First-principles data

## Sc6SiSe5, (010) film, about 12 Å thick ({110} on the underlying cubic axes), with Al for the outermost Sc
hybrid DFT (HSE06) results
density of states within about 0.2 eV of the Fermi level: 0.264 states/eV per atom

## Bi$_3$PtBa (P1), K substitutional on Ba, sublattice concentration 1/6
DFT (r2SCAN) results
density of states within about 0.4 eV of the Fermi level: 0.471 states/eV per atom